Computed values

Calculations on rhombohedral ZrTa₂Ir₂Ga₂ in #166 with DFT-PBEsol yield an elastic tensor component C33 of 215.6 GPa, an elastic tensor component C44 of 76.39 GPa, a Poisson's ratio (Voigt–Reuss–Hill average) of 0.300, a longitudinal acoustic velocity (polycrystalline average) of 4.547 km/s, a shear sound speed (polycrystalline) of 2.431 km/s and an elastic Debye temperature θ_D of 309.5 K.
With rVV10, we obtain for a sheet of W4SnS10 in Cm (2 layers) a cleavage energy E_cl of 0.45 J m⁻².
With DFT-r2SCAN, we obtain for the (100) CrB-type MnB surface (d_slab = 8.7 Å) an average nearest-neighbor distance of 1.960 Å, a distance between the top and bottom atomic planes of the slab of 7.556 Å and a shortest interatomic distance of 1.696 Å.
Calculations on the (100) monoclinic Ag₈Sn₃ surface in #12 (d_slab = 4.5 Å) with DFT-HSE06 yield a vacuum work function of 4.22 eV.
With SevenNet-0 (machine-learned potential), we obtain for Ba3LaRuZnO8 in Amm2 a highest Γ-point phonon frequency of the simulation cell of 646.1 cm^-1.
Calculations on the (100) surface of LaSc2Ga2 in I4/mmm (8.8 Å film) with PET-OMAD-S (machine-learned potential) yield a γ_surf of 1.00 J m⁻².
Calculations on a C_{B} center in orthorhombic PdNi₂B in #63 (substituted fraction x = 1/6) with vdW-DF-cx yield a density of states N(E) averaged over approximately E_F ± 0.4 eV of 0.698 states/eV per atom.
With DFT-r2SCAN, we obtain for Ga2AsSb in P21 an E_f of 0.05 eV per atom.
With EAM (force field), we obtain for cubic Ti₄Co₁₆CuNi₃ in #215 a bulk modulus B of 156 GPa.
Calculations on a Nb_{W} center in orthorhombic TiWO₅ in #25 (12.5% Nb substitution) with DFT-HSE06 yield a calculated width of the largest electronic gap close to E_F of 1.405 eV and a calculated E_LUMO − E_HOMO of 0.000 eV.
With r2SCAN+SOC, we obtain for an As_{Se} center (site 2 of 3) in monoclinic NiV₂Se₆ in #12 (substituted fraction x = 1/18) a density of states N(E) averaged over approximately E_F ± 0.4 eV of 0.371 states/eV per atom.
Calculations on an Al_{V} center in L12 VCo₃ (substituted fraction x = 1/8) with r2SCAN+rVV10 yield a density of states N(E) averaged over approximately E_F ± 0.4 eV of 0.853 states/eV per atom.
With DFT-HSE06, we obtain for a Ga_{Al} center in tetragonal NaAlI₄ in #82 (substituted fraction x = 1/8) (remark: doubtful) a c-axis length of 11.12 Å.
Calculations on a neutral Cs vacancy in CsNi2F6 in I41/amd (36-atom cell) with r2SCAN+rVV10 yield a density of states N(E) averaged over approximately E_F ± 0.4 eV of 0.251 states/eV per atom, a spin polarization near the Fermi level of 51.77 %, a total spin moment per cell of 11 μB and a maximum local spin moment of 1.304 μB.
With PET-OMat-S (machine-learned potential), we obtain for tetragonal HfPdNi in #107 an atomic volume of 15.7 Å3/atom.
With DFT (LDA), we obtain for a Cd_{Ga} center in rhombohedral GaAl₅Sb₆ in #146 (substituted fraction x = 1/4) (remark: doubtful) a substitution energy E_sub of 0.70 eV.